Calculated properties

Formula & System & Method & Remark & Binding energy (positive if bound) relative to 2 separate atoms of interstitial F 3.4 Å into the amorphous HfO2 (Fermi level at the VBM of Ge) [eV] & Binding energy (positive if bound) relative to 2 separate atoms of interstitial F 3.4 Å into the amorphous HfO2 (Fermi level at mid-gap of Ge) [eV] & Binding energy (positive if bound) relative to 2 separate atoms of interstitial F 3.4 Å into the amorphous HfO2 (Fermi level at the CBM of Ge) [eV] \\
\hline
V_O carrying 2 extra F atoms near the HfO$_2$/Ge(001) heterointerface & 0.4 Å from the upper (001) face of Ge, interface 1, into amorphous HfO$_2$ & DFT-r2SCAN & one site in one model; includes a wider rearrangement of the stack; not checked against measurements & 4.10 & 3.83 & 3.57 \\